Calculated properties

GGA-PBEsol gives FeCsF6 (No. 166) a lowest zone-centre optic mode frequency (negative when imaginary) of -43.66 cm⁻¹.
r²SCAN gives Ag2Pd5Te (No. 107) (uniaxially strained by -1.2% along [001]) an a-axis length of 6.780 Å, a lattice parameter c of 5.763 Å, a density ρ of 10.97 g/cc, an avg. NN distance rNN of 2.649 Å, a shortest Ag–neighbor distance in the first coordination shell of 2.797 Å and a longest Ag bond length in the first coordination shell of 2.882 Å.
GGA-PBEsol gives Ni2SiO4 (No. 227) ((001) biaxial strain, ε∥ = +3%, ε⊥ = 0) (remark: doubtful) a reciprocal of the direction-averaged inverse hole effective mass of 1.453 m_e.
rVV10 gives C4H12Br4CuN2 (No. 15) (under 9 GPa pressure) (remark: doubtful: the cell isn't fully relaxed) a max. atomic spin moment ms of 0.413 μ_B.